Task: estimate the r2SCAN+rVV10 shifted to the HSE06 gap result for ZrSnSe₃S (No. 31).
Answer: calculated absorption onset relative to the band gap 0.68 eV, E_onset (direct absorption, α = 10/μm) 1.79 eV, α at 589 nm (direct transitions only) 14 per μm and ideal solar cell efficiency for a 0.5 μm thick absorber with direct absorption only 7.4 %

Q: What does r2SCAN shifted to the HSE06 gap give for CaBiGaO5 (C2/c)?
A: The calculated absorption onset relative to the band gap is 0.36 eV, the E_onset (direct absorption, α = 10/μm) is 3.55 eV, the α at 589 nm (direct transitions only) is 0.00 per μm and the ideal solar cell efficiency for a 0.5 μm thick absorber with direct absorption only is 3.5 %.

Task: estimate the r2SCAN+rVV10 shifted to the HSE06 gap result for TlBa₂LaSe₄ (No. 10).
Answer: calculated absorption onset relative to the band gap 1.37 eV, E_onset (direct absorption, α = 10/μm) 3.10 eV, α at 589 nm (direct transitions only) 0.43 per μm and ideal solar cell efficiency for a 0.5 μm thick absorber with direct absorption only 6.6 %

Task: estimate the r2SCAN+U shifted to the HSE06 gap result for Na₂BiMoF₈ (No. 10).
Answer: calculated absorption onset relative to the band gap 2.04 eV, E_onset (direct absorption, α = 10/μm) 5.03 eV, α at 589 nm (direct transitions only) 0.00 per μm and ideal solar cell efficiency for a 0.5 μm thick absorber with direct absorption only 0.6 %